Simulation summary

GaZn6AgBa2 in C2/m by r²SCAN => permittivity at 633 nm (ε1) -6.8, permittivity at 633 nm (ε2) 17
TlLa3C in Pm-3m by r²SCAN => permittivity at 633 nm (ε1) 0.77, permittivity at 633 nm (ε2) 19